Calculated properties

crystal; system; functional; remark; energy above the wurtzite phase [meV per formula unit]
AlN with 4.17% cation-site In doping in the layered-hexagonal (h-BN-type) phase, layers held planar; stress-free, Al46In2N48 SQS supercell, one configuration; r²SCAN; not checked against measurements; 256.4
rock salt-type AlN:B (16.7% of cations); stress-free, Al40B8N48 SQS supercell, one configuration; r²SCAN; the same calculation in r2SCAN+rVV10 missed its lab check; 453.6
rock salt ZnO with Na on 25% of the cation sites and Ga on 25% of the cation sites; stress-free, one quasi-random Zn24Na12Ga12O48 cell; r2SCAN+rVV10; this method missed its lab check; -57.6
rock salt-type ZnO:Mg (66.7% of cations); stress-free, Mg32Zn16O48 SQS supercell, one configuration; r2SCAN+rVV10; this method missed its lab check; -124.1
Al0.67Sc0.33N with 12.5% cation-site Si doping compensated by 4.17% cation-site vacancies in the layered-hexagonal (h-BN-type) phase, layers held planar; stress-free, Al24Sc16Si6N48 SQS supercell, one configuration; r²SCAN; not checked against measurements; 136.0
zinc-blende-type AlN alloyed with Ca and Zr at cation fractions of 4.17% and 4.17%, respectively; stress-free, Al44Ca2Zr2N48 SQS supercell, one configuration; r2SCAN+rVV10; not checked against measurements; 73.0
ZB Al0.75Sc0.25N containing 12.5% gadolinium (cation basis); stress-free, Al30Sc12Gd6N48 SQS supercell, one configuration; r²SCAN; not checked against measurements; 112.5
layered hexagonal (held flat) GaN with Mg on 4.17% of the cation sites and Si on 4.17% of the cation sites; stress-free, one quasi-random Ga44Mg2Si2N48 cell; r²SCAN; not checked against measurements; 481.7
Zn-Ti co-doped h-BN-like AlN (12.5% Zn, 12.5% Ti of cation sites), constrained to be planar; stress-free, Al36Zn6Ti6N48 SQS supercell, one configuration; LDA; not checked against measurements; 118.7
rock salt-type GaN:Yb (4.17% of cations); stress-free, Ga46Yb2N48 SQS supercell, one configuration; LDA; the same calculation in r2SCAN+rVV10 missed its lab check; 801.8
O-doped rock-salt (Fm3̄m) GaN with 12.5% O on the anion sublattice and 4.17% charge-compensating vacancies on the cation sublattice; Ga46N42O6 supercell, cell shape and volume relaxed to zero stress; GGA-PBEsol; the same calculation in r2SCAN+rVV10 missed its lab check; 732.3
zinc-blende-type GaN alloyed with Zn and Nb at cation fractions of 16.7% and 8.33%, respectively; stress-free, Ga36Zn8Nb4N48 SQS supercell, one configuration; r2SCAN+rVV10; not checked against measurements; 61.1
zinc blende AlN with substitutional O on 12.5% of anions, charge-compensated by cation vacancies on 4.17% of the cation sublattice; Al46N42O6 supercell, cell shape and volume relaxed to zero stress; GGA-PBEsol; not checked against measurements; 48.1
AlN with 6.25% cation-site Zr doping compensated by 2.08% cation-site vacancies in the layered-hexagonal (h-BN-type) phase, layers held planar; stress-free, Al44Zr3N48 SQS supercell, one configuration; r2SCAN+rVV10; not checked against measurements; 156.2
ZB AlN containing 8.33% lanthanum (cation basis); stress-free, Al44La4N48 SQS supercell, one configuration; HSE06 on r2SCAN+rVV10 geometries; not checked against measurements; 48.9
ZB AlN containing 25% scandium (cation basis); stress-free, Al36Sc12N48 SQS supercell, one configuration; r2SCAN+rVV10; not checked against measurements; 111.1